Simulation summary

Bi3Rh3O11 (Pn-3), (111) surface by DFT (r2SCAN) → workfunction 5.17 eV
AgInS2 (R-3m) by r²SCAN+rVV10 → magnetic moment per atom 0.00 μB per atom
Sr3YO4 (C2/m) by r²SCAN+rVV10 → variation of reflectance R with polarisation at 633 nm 7 points, ⟨ε_2^inter⟩ (λ = 800–2500 nm) 2.0, mean absorption cross section per unit volume of a small sphere in water at wavelengths from 700 to 1350 nm 55.3 μm² per μm³, mean absorption cross section per unit volume of a small sphere in water at wavelengths from 400 to 700 nm 4.7 μm² per μm³
Ca2AgI5 (C2/m), (001) surface by DFT (r2SCAN) → surface energy per unit area 0.02 J/m²
SnONH (Pnma) by Boltzmann equation in r²SCAN+rVV10 → relative coherence contribution to the lattice thermal conductivity at 300 K (BTE, r2SCAN) 0.75 %, max-to-min anisotropy ratio of the phonon thermal conductivity at 300 K from r²SCAN BTE calculations 2.32, minimum over directions of the lattice thermal conductivity (LTC) at 300 K using r²SCAN with a dispersion correction 17.74 W/m·K, mode-averaged phonon linewidth normalized by frequency at 300 K in r2SCAN with van der Waals corrections 0.8 %, lattice thermal conductivity (κ_xx + κ_yy + κ_zz)/3 at 300 K (r2SCAN, BTE) 25.72 W/m·K
Ba4ZnGa12Sn4P6 (I-43m) by DFT (r2SCAN) → D_calc 5.45 g/cc, E_compound − E_competing phases 74 meV per atom, atomization energy per atom 3.34 eV atom⁻¹
AsSe (P21/c) by r²SCAN+rVV10 → shear modulus 8 GPa, modulus of elasticity in tension 22 GPa [measured: AsSe (amorphous): Young's modulus = 12.96 GPa]
ZrSb4O8 (P-4b2) by hybrid DFT (HSE06) → computed direct band gap 3.80 eV